Calculated properties

compound  symmetry  case  functional  remark  result
amorphous InGaO_x (In/Ga = 2/1)  -  O atom (bonded to 3 In; to 4 In without the defect; 2.99 Å from the defect) at interstitial H (charge -1; as a hydroxyl; nearest metals In at 2.6 Å, In at 2.6 Å, In at 2.8 Å, In at 2.9 Å and In at 3.3 Å)  r2SCAN  such values missed their lab check; a learned potential made the glass; metals trap two of the electrons, and in HSE06 such forms are almost never as stable as charge +1  quadrupole coupling C_Q of ¹⁷O 2.37 MHz; field-gradient asymmetry η 0.39
InGaZnO₄ (amorphous)  -  In atom (neighbours O at 2.12, 2.13, 2.14, 2.16, 2.19 and 2.24 Å; nearest metal Zn at 3.05 Å; 2.8 Å from the defect) at interstitial H (charge +1; as a hydroxyl; nearest metals Ga at 2.3 Å, In at 2.5 Å, Zn at 2.5 Å, In at 2.8 Å and In at 3.4 Å)  HSE06 on r2SCAN geometries  such values missed their lab check, which had only other elements; a learned potential made the glass; includes a lasting rearrangement of the glass  quadrupole coupling C_Q of ¹¹⁵In -55 MHz; field-gradient asymmetry η 0.65
second intermediate species in Si–N bond rupture through attack of H₂F₃⁻ on Si(NH₂)₃-NH₂ (a molecular model of silicon nitride) in aqueous medium  -  3 further explicit waters, etchant at 1 mol/L, associative path; at this point: adduct  ωB97M-V/SMD//B3LYP-D4  -  Si-N Wiberg bond order (bond to the leaving group) 0.73; intrinsic atomic orbital charge on the central Si 1.77 e; intrinsic atomic orbital charge on the leaving N -1.01 e; Si-F Wiberg bond order (new bond) 0.48
isolated neutral Lu–Hg atom pair  -  lowest electronic state found, head-on collision, by centre-of-mass energy  scalar-relativistic CCSD(T)  not checked against measurements  distance of closest approach (at 1 eV) 2.354 Å; distance of closest approach (at 3 eV) 2.138 Å; distance of closest approach (at 10 eV) 1.842 Å; distance of closest approach (at 30 eV) 1.555 Å; distance of closest approach (at 100 eV) 1.253 Å; distance of closest approach (at 300 eV) 1.005 Å
niobium nitride  P6̄m2, No. 187  interstitial Ni diffusion  r2SCAN  not checked against measurements  migration barrier (within the (001) plane) 4.03 eV; upper bound on the migration barrier (in all three dimensions) 4.04 eV; solution energy at the highest saddle (against bulk Ni) 9.92 eV
initially bare 4H-SiC(112̄0) after adsorption of 11.2 HF per nm²  -  removal of one surface atom as SiF4(g), 1.07 nm² cell  RPBE//r2SCAN+rVV10  not checked against measurements; a rebuilt layer, which a real surface needn't reach; an upper bound  removal energy (at the easiest site found, with any ligands taken from the surface) 2.16 eV
H₂O adsorbed on the Si/Ti-terminated Ti₅Si₃(0001) surface  -  -  optB88-vdW//rev-vdW-DF2  the same calculation in rev-vdW-DF2 missed its lab check; the program warned about an electronic state  adsorption energy (negative if bound) -0.90 eV
β-Si₃N₄(0001) (Cl: 6.0 nm⁻², NH: 6.0 nm⁻²)  -  etch step (*N)SiCl3 + HCl(g) + H2O(g) → *NH + H2O(g) + SiCl4(g) (HCl breaking the last Si-N back bond, with H2O as the proton's relay; once the site has reacted with 2 HCl), 1.50 nm² cell  RPBE//r2SCAN+rVV10  not checked against measurements; includes the strain of a crowded layer  co-adsorption energy of both molecules before reaction (negative if bound) 0.03 eV; reaction energy (from the separated reactants to the separated products) -1.97 eV; reaction energy (from the separated reactants to the adsorbed products, before desorption) -1.90 eV; desorption energy of both gaseous products -0.08 eV